- bare Ru(0001) versus hydroxylated rutile SnO2(110), with 4.7 terminal OH and 4.7 bridging OH per nm², initial uptake of tricarbonyl(2,3-dimethylbutadiene)ruthenium with no inhibitor, precursor gas at 10 Pa: transition-state theory on r²SCAN+rVV10 (no better than guessing on published processes) (remark: this method missed its lab check on sticking probabilities; first steps on ideal surfaces, not a film's selectivity; the limits are for a further step that takes 1 s or no time; this approach missed its lab check on selectivity; uptake on Ru(0001) may be too high) lower limit of log10 r_uptake(Ru(0001)) − log10 r_uptake(SnO₂) at 150 °C 12.6, lower limit of log10 r_uptake(Ru(0001)) − log10 r_uptake(SnO₂) at 250 °C 11.3, lower limit of log10 r_uptake(Ru(0001)) − log10 r_uptake(SnO₂) at 350 °C 10.4, upper limit of log10 of the uptake rate on Ru(0001) over that on SnO₂ at 150 °C 14.8, upper limit of log10 of the uptake rate on Ru(0001) over that on SnO₂ at 250 °C 12.9, upper limit of log10 of the uptake rate on Ru(0001) over that on SnO₂ at 350 °C 11.5